Calculated properties

We ran GGA-PBE on MoCoTa (P3m1) and found that its density of states within about 0.4 eV of the Fermi energy is 1.135 states/eV per atom, its electron spin polarization in an energy window around E_F is -7.82 % and its maximum spin magnetic moment on a single atom is 1.558 μB.
When the (1 0 0) face of MgLiAs (P4/nmm) (7.9 Å thin film) is calculated with PBE+D3(BJ), the ionization potential (IP) is 3.4 eV.
We ran HSE06@PBE on a sheet of 4H-SnS2 (P63mc) (4 layers) (remark: doubtful) and found that its E_vac − E_CBM is 5.1 eV. Experiment gives SnS2 (P-3m1) an electron affinity of 4.16 eV (single crystal, 300 K, slight surface contamination, possible band bending, XPS and IPES).
We ran GGA-PBE on CuAg3Cl4 (P-43m) and found that its crystallographic density D_x is 4.302 g/cm^3, its nearest-neighbor distance averaged over all atoms is 2.452 Å, its lattice parameter a is 5.889 Å, its average distance from Cu to its 4 nearest neighbors is 2.350 Å and its average distance from Ag to its 4 nearest neighbors is 2.623 Å.
We ran rev-vdW-DF2 on a substitutional I impurity at the Te site (I_Te) (next to 2 Hf and 1 Ta) in TaHfTe4 (P2/m) (1 in every 16 substituted) and found that its ΔE_sub is -0.4 eV.
When C40 tantalum digermanide is calculated with rSCAN, the density of states within about 0.4 eV of the Fermi energy is 0.315 states/eV per atom.
When MoWGeSi3 (P4mm) is calculated with PET-MAD-S 1.6 (machine-learned potential), the formation enthalpy is -0.3 eV atom⁻¹.
We ran GGA-PBEsol on the (0 0 1) face of Ti2FeS4 (C2/m) (10.1 Å thin film) (remark: doubtful) and found that its specific surface energy is 1.7 J/m2.